AgAu3Sn in C2/c by DFT-LDA -> mean density of states in a window of roughly ±0.2 eV centred on E$_{F}$ 0.278 states/eV per atom
YIr2B2 in Fddd by mTASK -> mean density of states in a window of roughly ±0.2 eV centred on E$_{F}$ 0.323 states/eV per atom
Cd$_{4}$FeOSe$_{4}$ (100) surface in No. 82, 4.5 Å thick layer by DFT (PBEsol) -> mean density of states in a window of roughly ±0.2 eV centred on E$_{F}$ 0.124 states/eV per atom, DOS spin polarization near E$_{F}$ -28.58 %, largest local magnetic moment (spin contribution) 3.344 Bohr magnetons
SrMg$_{4}$Ag$_{2}$ (001) surface in No. 136, 11.4 Å thick layer by SCAN+rVV10 (remark: doubtful) -> mean density of states in a window of roughly ±0.2 eV centred on E$_{F}$ 0.466 states/eV per atom
Nb$_{3}$WMo$_{2}$, (010) surface slab, t$_{film}$ ≈ 8 Å, surface ∥ parent {100}_tet, Re replacing the outermost Mo by hybrid DFT (HSE06) -> mean density of states in a window of roughly ±0.2 eV centred on E$_{F}$ 0.775 states/eV per atom
La3Co2Si2N3 in I4/mmm, (100) surface, 5.7 Å film by DFT (PBEsol) -> mean density of states in a window of roughly ±0.2 eV centred on E$_{F}$ 0.603 states/eV per atom
MnIr4 in I4/m, (110) surface, 12.7 Å film by hybrid DFT (HSE06) (remark: not the ground state) -> mean density of states in a window of roughly ±0.2 eV centred on E$_{F}$ 0.497 states/eV per atom, DOS spin polarization near E$_{F}$ 2.42 %, largest local magnetic moment (spin contribution) 4.108 Bohr magnetons
PdGaAl (100) surface in No. 107, 5.0 Å thick layer by DFT (PBEsol) -> mean density of states in a window of roughly ±0.2 eV centred on E$_{F}$ 0.380 states/eV per atom